Crystal	Space group	System	Theory	Remark	Result
tetragonal Si2CGe	P-4m2	(100)-oriented surface, film thickness 5.2 Å	PBE+D3(BJ)	doubtful: it includes the strain energy of another functional's geometry	surface energy γ 1.38 J m⁻²
cubic Al12W	Im-3	(001)-oriented surface, film thickness 7.5 Å	DFT (PBEsol)	-	near-Fermi-level density of states (DOS, window half-width ≈ 0.2 eV) 0.398 states/eV per atom
rhombohedral HfCdCl6	R3	-	MACE-MPA-0+D3(BJ) (machine-learned potential)	-	cell volume per atom 27.0 Å3/atom
B2 NiAl	Pm-3m	-	DFT (r2SCAN)	-	near-Fermi-level density of states (DOS, window half-width ≈ 0.4 eV) 0.413 states/eV per atom
monoclinic AuKCl4	P21/c	Va_Cl^{×} (site 2 of 4), 24-atom host supercell	DFT (PBE)	-	mean outward displacement of first-shell atoms from the defect site 0.004 angstrom; largest atomic shift in the host crystal 0.315 angstrom
MgCdZnO3	P21/m	-	mBJ	-	theoretical largest E_g near the Fermi energy 2.781 eV; theoretical energy gap between occupied and unoccupied states 2.781 eV
orthorhombic NbTiSi4	F222	-	DFT (PBE)	-	near-Fermi-level density of states (DOS, window half-width ≈ 0.2 eV) 0.264 states/eV per atom
Cd3In2SnO8	P1	Ga substituting for In (7-fold site), 1 in 4	DFT (PBEsol)	-	unit-cell edge length a 3.391 angstrom; unit cell dimension b 6.386 angstrom; unit-cell edge length c 9.222 angstrom; average bond length at the dopant site (7 nearest neighbors) 2.324 angstrom; volumetric strain based on volume per atom -2.614 %
ScIn3O6	R3	-	DFT (PBEsol)	-	ε(0) 14.4
triclinic ordered In0.75Ga0.25Te	P-1	(010)-oriented surface, film thickness 13.9 Å	DFT (r2SCAN)	doubtful: it includes the strain energy of another functional's geometry	surface energy γ 0.23 J m⁻²
monoclinic Ni2IrCoTi4Si4	Pm	-	DFT (PBEsol)	doubtful: it includes the strain energy of another functional's geometry	formation energy referenced to the P21/m phases of Ti2IrNiSi2 and Ti2CoNiSi2 2.283 meV per atom
tetragonal Ta2Si	I4/mcm	Si_Ta^{×}, 24-atom host supercell	DFT (PBE)	-	mean outward displacement of first-shell atoms from the defect site -0.012 angstrom; largest atomic shift in the host crystal 0.110 angstrom
tetragonal Bi2Fe2Rb	I4/mmm	-	AM05	-	near-Fermi-level density of states (DOS, window half-width ≈ 0.4 eV) 0.539 states/eV per atom; near-E_F spin polarization -0.01 %; maximum site-projected spin moment 2.287 μ_B
rhombohedral ordered ZnS0.5Te0.5	R3m	-	DFT (PBE)	-	unit-cell edge length a 4.111 angstrom; unit-cell edge length c 20.15 angstrom
Zn2SiO4	I-42d	neutral Zn vacancy, 28-atom cell, from the pure elements	DFT-LDA	doubtful: it includes the strain energy of another functional's geometry	formation energy E_f 6.86 eV
L10 FeNi	P4/mmm	(110)-oriented surface, film thickness 7.0 Å	DFT (PBEsol)	-	net spin moment 1.67 Bohr magnetons per atom